Simulation summary

According to r2SCAN+rVV10, HCl adsorbed on fluorinated MgO(111), with 13.1 bridging F per nm² (coverage 1.09 per nm², intact) (remark: not checked against measurements) has an electronic adsorption energy ΔE_ads, exothermic negative of -0.14 eV.
According to transition-state theory on ωB97M-V//r2SCAN+rVV10, the reaction O-Hf(NMe2)3* → O-Hf(NMe2)(NMeCH2)* + HNMe2 (hydrogen transfer between ligands; following O-H* + Hf(NMe2)4 → O-Hf(NMe2)3* + HNMe2; the grafted Hf is bonded to two O of the surface) on hydroxylated m-HfO2(-111) with 2.3 terminal and 2.3 bridging OH groups per nm² (surface supercell of 1.31 nm²) (remark: not checked against measurements; the products lie above the transition state) has a log10 of the rate constant in s⁻¹ at 100 °C of -10.0, a log10 of the rate constant in s⁻¹ at 200 °C of -5.2, a log10 of the rate constant in s⁻¹ at 300 °C of -2.1 and a log10 of the rate constant in s⁻¹ at 400 °C of 0.1.
According to scalar-relativistic LDA, an isolated pair of neutral Ca and Rb atoms (lowest electronic state found, head-on collision, by centre-of-mass energy) (remark: not checked against measurements) has a distance of closest approach at 1000 eV of 0.549 Å and a distance of closest approach at 3000 eV of 0.3783 Å.
According to B2GP-PLYP-D3(BJ)//ωB97X-D3(BJ), gaseous MoCl5(NHMe) (name: pentachloro(methylamido)molybdenum) (remark: not checked against measurements; spin-contaminated) has an ionisation energy (vertical) of 10.39 eV, an electron affinity (vertical) of 3.28 eV, an electron affinity (adiabatic) of 3.53 eV and an anion vertical detachment energy of 3.60 eV.